With PBEsol, we obtain for a neutral oxygen vacancy (next to 1 As and 1 Mn) in AsH2MnO5 (C2/c) (relative to the pure elements, supercell of 36 atoms) (remark: not the ground state) a ΔEf of 2.35 eV.
With r2SCAN, we obtain for a neutral Al vacancy (site 3 of 3) in Sc6ZnAl5 (Cmmm) (36-atom cell, from the pure elements) a ΔEf of 1.77 eV.
With HSE06, we obtain for a neutral cadmium vacancy in CdGeIn2O6 (R3) (relative to the pure elements, supercell of 40 atoms) (remark: doubtful: it includes the strain energy of another functional's geometry) a ΔEf of 5.77 eV.
With PET-OMAD-S (machine-learned potential), we obtain for a neutral native bismuth interstitial in BiCa2Sb (R3m) (relative to the pure elements, supercell of 32 atoms) a ΔEf of 0.50 eV.
With LDA, we obtain for neutral antisite silver on the yttrium sublattice in AgCuMg3Y3Zn (P-6) (relative to the pure elements, supercell of 27 atoms) (remark: doubtful: it includes the strain energy of another functional's geometry) a ΔEf of 1.45 eV.
With PBEsol, we obtain for a neutral yttrium vacancy in Lu2O7TaY (Cmcm) (relative to the pure elements, supercell of 44 atoms) (remark: doubtful) a ΔEf of 13.48 eV.
Calculations on a neutral Cu vacancy in CuGe2P3 (Imm2) (30-atom cell, from the pure elements) with MACE-MPA-0 (machine-learned potential) yield a ΔEf of 0.98 eV.
Calculations on a neutral nitrogen vacancy (next to 1 Sc and 5 Y) in GaN6Sc2Y3 (Cm) (relative to the pure elements, supercell of 36 atoms) with PBEsol yield a ΔEf of 3.71 eV.
Calculations on neutral antisite tellurium on the selenium sublattice (site 4 of 5) in Se5TeZn6 (Cm) (relative to the pure elements, supercell of 36 atoms) with r2SCAN yield a ΔEf of 0.63 eV.
Calculations on a neutral scandium vacancy (next to 2 Al, 6 Mg and 6 Sc) in AlMg5Sc6 (Cmmm) (relative to the pure elements, supercell of 36 atoms) with PBEsol yield a ΔEf of 1.71 eV.
With r2SCAN, we obtain for a neutral native hafnium interstitial in Hf2NbO8Ti (P1) (relative to the pure elements, supercell of 36 atoms) (remark: doubtful: it includes the strain energy of another functional's geometry) a ΔEf of 1.97 eV.
With r²SCAN+SOC, we obtain for neutral antisite molybdenum on the platinum sublattice in AlMo6Pt (P-4m2) (relative to the pure elements, supercell of 32 atoms) (remark: doubtful: it includes the strain energy of another functional's geometry) a ΔEf of 0.82 eV.
With HSE06, we obtain for neutral antisite palladium on the copper sublattice (site 3 of 7) in Cu13Pd3 (Amm2) (Pd-rich limit, 32-atom supercell) (remark: doubtful: it includes the strain energy of another functional's geometry) a ΔEf of -0.28 eV.
With HSE06, we obtain for neutral antisite scandium on the tin sublattice in Pt9ScSn2 (P4/mmm) (relative to the pure elements, supercell of 24 atoms) (remark: doubtful: it includes the strain energy of another functional's geometry) a ΔEf of -2.63 eV.
With OFR2, we obtain for a neutral In vacancy (4-fold site) in In2AlN2As (P3m1) (24-atom cell, from the pure elements) (remark: doubtful: it includes the strain energy of another functional's geometry) a ΔEf of 5.22 eV.
Calculations on neutral antisite gallium on the indium sublattice (site 1 of 2) in Ga5In2Sb7 (P1) (relative to the pure elements, supercell of 28 atoms) with BEEF-vdW (remark: doubtful: it includes the strain energy of another functional's geometry) yield a ΔEf of -0.36 eV.
Calculations on a neutral selenium vacancy (site 1 of 4) in Mo3S4Se4Ti (P3m1) (relative to the pure elements, supercell of 36 atoms) with r²SCAN+D3(BJ) yield a ΔEf of 3.14 eV.
With WC, we obtain for a neutral bismuth vacancy in BiC2GaSc4 (P-6m2) (relative to the pure elements, supercell of 32 atoms) (remark: doubtful: it includes the strain energy of another functional's geometry) a ΔEf of 1.48 eV.
With r2SCAN, we obtain for a neutral selenium vacancy (next to 2 Hf and 1 Sn) in a sheet of HfS2Se4Sn2 (relative to the pure elements, supercell of 27 atoms) a ΔEf of 1.91 eV.
With HSE06, we obtain for neutral interstitial carbon in Mo7Ta (P4/mmm) (Ta-rich limit, 32-atom supercell) (remark: doubtful: it includes the strain energy of another functional's geometry) a ΔEf of 1.00 eV.
Calculations on a neutral Mg vacancy in MgLaRh4 (F-43m) (24-atom cell, from the pure elements) with PBEsol yield a ΔEf of 2.02 eV.
Calculations on a neutral gallium vacancy in Al2GaInP4 (R3m) (relative to the pure elements, supercell of 32 atoms) with LAK (remark: doubtful: it includes the strain energy of another functional's geometry) yield a ΔEf of 4.87 eV.
Calculations on neutral antisite aluminum on the tantalum sublattice in AlB8Mg2Ta (P6/mmm) (relative to the pure elements, supercell of 48 atoms) with PET-OMAD-S (machine-learned potential) yield a ΔEf of 2.35 eV.
Calculations on a neutral oxygen vacancy in LaMo2O8Rb (P4/nnc) (relative to the pure elements, supercell of 24 atoms) with PBEsol yield a ΔEf of 5.14 eV.